Simulation summary

NaSrLaBr6 (P3) / G₀W₀@r²SCAN, before the exciton / calculated QP gap Eg (G₀W₀, no e–h interaction): 6.70 eV